DFT results

Crystal, Symmetry, Theory, Remark, ΔEf [eV atom⁻¹], experiment
InGa3PSb3, No. 6, vdW-DF-cx, -, -0.11, -
Al2PAs, R3m, DFT (LDA), doubtful: it includes the strain energy of another functional's geometry, -0.53, -
Cs2Au2I3Br3, No. 42, DFT-PBEsol, -, -1.07, -
Ta4CuPt3Al8, Immm, DFT-PBE, -, -0.22, -
Ni3Si, Pm-3m, RPBE, doubtful: it includes the strain energy of another functional's geometry, -0.39, formation enthalpy = -149 kJ/mol (298 K)
ZnCdAl4O8, No. 216, MACE-MPA-0+D3(BJ) (machine-learned potential), -, -2.73, -
SnSiO4, No. 65, DFT-PBEsol, -, -2.12, -
4H-silicon carbide, No. 186, PET-MAD-S 1.6+D3(BJ) (machine-learned potential), -, -0.36, formation enthalpy = -66.6 kJ/mol (4H)